First-principles data

According to r²SCAN + SOC, CsCdBr2F (P4/mmm) has a valence-band spin splitting Δv of 0.00 meV, a spin-splitting parameter α of the valence band of 0.00 eV Å, a magnitude of the conduction-band spin splitting of 0.00 meV and a CB spin-splitting coefficient α of 0.00 eV Å.

According to r²SCAN, LaZrSbO6 (P-31c) has a bulk elastic modulus of 137 GPa.

According to r²SCAN+U, Ag4MnCl7 (P1, No. 1) has an electron occupation of the 4d subshell per silver atom of 9.8, an Ag 4d-band center vs. EF (occupied states) of -2.38 eV, an electron occupation of the 3d subshell per manganese atom of 5.2, a Mn 3d-band center vs. EF (occupied states) of -3.18 eV, an electron occupation of the 3p subshell per chlorine atom of 5.6 and a Cl 3p-band center vs. EF (occupied states) of -2.91 eV.

At the r²SCAN level, Ag5S2F2 (C2/m, No. 12) shows an intensity reflection coefficient at 450 nm of 23 %, an intensity reflection coefficient at 550 nm of 17 %, an intensity reflection coefficient at 633 nm of 14 % and an intensity reflection coefficient at 650 nm of 15 %.

According to HSE06, Ag2TeSeS2 (Cc) has a calculated band gap Eg of 1.9 eV.

According to r²SCAN+rVV10, trimagnesium diantimonide (Fdd2, No. 43) has an electron m* (∥ c) of 0.36 mₑ, a me*[010] of 0.38 mₑ and an effective electron mass in the a direction of 0.61 mₑ.

At the r²SCAN level, YZr4Zn5 (P4/mmm, No. 123) shows an atomic volume of 19 Å^3/atom.

According to r²SCAN, FeRh6B3 (Cm) has a mean atoms-in-molecules (AIM) charge on Fe of 0.76 e, a mean atoms-in-molecules (AIM) charge on Rh of -0.15 e and a mean atoms-in-molecules (AIM) charge on B of 0.05 e.

According to r²SCAN, IrAuSn2 (P-3m1, No. 164) has a DOS at EF with SOC of 0.39 per eV per atom.

According to r²SCAN, Sc2Pd3Ag3 (P6_3/mmc, No. 194) has an elastic stiffness C11 of 173 GPa, an elastic stiffness C12 of 113 GPa, an elastic stiffness C13 of 93.6 GPa, an elastic stiffness C33 of 221 GPa and an elastic stiffness C44 of 43.9 GPa.

According to r²SCAN, BaCaTa2O7 (Immm) has an average Bader volume of Ba of 24.9 Å³, an average Bader volume of Ca of 11.6 Å³, an average Bader volume of Ta of 9.0 Å³ and an average Bader volume of O of 14.3 Å³.

At the r²SCAN level, BaYPd2As2 (P-3m1, No. 164) shows a free-carrier plasma frequency of 3.59 eV, a Fermi velocity vF (rms) of 7.05 ×10⁵ m/s, a λ × ρ0 of 27.4 ×10⁻¹⁶ Ω m², a lowest free-carrier plasma energy of 0.48 eV, a maximum plasma frequency of 4.39 eV and a product of resistivity and electron mean free path along the most favourable axis of 18.3 ×10⁻¹⁶ Ω m².

According to r²SCAN, Sc2Co2Sn (Cmmm, No. 65) has an average Bader volume of Sc of 11.3 Å³, an average Bader volume of Co of 17.7 Å³ and an average Bader volume of Sn of 29.6 Å³.

At the r²SCAN level, ErMn4Al8 (I4/mmm, No. 139) (remark: With all its spins parallel, the crystal lies 26 meV per spin above this order in r2SCAN, which is far less than in the model. So its spins don't follow the model, and none of these values can be relied on) shows a MFA critical temperature neglecting the 4f magnetic moments of 1060 K, a paramagnetic Curie temperature θp with 4f moments omitted of -873 K, a magnon bandwidth of 338 meV and a speed of the fastest magnons of 110 km s⁻¹.

At the r²SCAN+rVV10 level, mercury(II) sulfide (Pmn2_1, No. 31) shows an effective electron mass in the a direction of 0.18 mₑ, an electron m* (∥ c) of 0.24 mₑ and a me*[010] of 0.34 mₑ. Measurements on HgS (zinc blende, F-43m) find an electron mass of 0.05 m_e. Measurements on HgS (β, F-43m) find an electron mass of 0.028 m_e.

At the r²SCAN+rVV10 level, kesterite Ag2ZnSnTe4 shows an electron occupation of the 4d subshell per silver atom of 9.9, a silver 4d band centre (filled states only, valence band top at zero) of -3.99 eV, an electron occupation of the 3d subshell per zinc atom of 10, a zinc 3d band centre (filled states only, valence band top at zero) of -7.23 eV, an electron occupation of the 5s subshell per tin atom of 1.4 and a tin 5s band centre (filled states only, valence band top at zero) of -8.29 eV.

At the r²SCAN level, ZrNbMn (I4mm, No. 107) shows an average Bader volume of Zr of 17.6 Å³, an average Bader volume of Nb of 20.4 Å³ and an average Bader volume of Mn of 17.7 Å³.

According to r²SCAN, MnNi3 (Pmmn) has a mean atoms-in-molecules (AIM) charge on Mn of 0.68 e and a mean atoms-in-molecules (AIM) charge on Ni of -0.23 e.

According to HSE06, CsMnScCl6 (P312) has a calculated direct gap Eg^dir of 4.66 eV.

According to r²SCAN, EuAcPd4 (F-43m, No. 216) has an atomic volume of 20 Å^3/atom.

According to r²SCAN, SrPd4Sn2 (P4_2/mnm, No. 136) has an interband part of Im ε(ω) at a photon energy of 0.5 eV of 59, an interband part of Im ε(ω) at a photon energy of 0.75 eV of 44, an interband part of Im ε(ω) at a photon energy of 1 eV of 36, an interband part of Im ε(ω) at a photon energy of 1.25 eV of 30, an interband part of Im ε(ω) at a photon energy of 1.5 eV of 23 and an interband part of Im ε(ω) at a photon energy of 2 eV of 12.

According to r²SCAN, Bi2CuSbO6 (P21/c) has an electron effective mass at 5° from [10−1] of 0.61 mₑ, a me*[010] of 1.1 mₑ and an electron effective mass at 24° from [101] of 1.2 mₑ.

At the r²SCAN+rVV10 level, CH6N2OS (P2_1/c, No. 14) shows a Vzz at the S nucleus of 22.0 ×10²¹ V/m², a η of the EFG at S of 0.39, a S NQCC (absolute value) of 36.9 MHz and a highest pure quadrupole resonance frequency of sulfur of 18.9 MHz.

At the r²SCAN level, VCoB (Pmma, No. 51) shows a mean atoms-in-molecules (AIM) charge on V of 1.23 e, a mean atoms-in-molecules (AIM) charge on Co of -0.28 e and a mean atoms-in-molecules (AIM) charge on B of -0.95 e.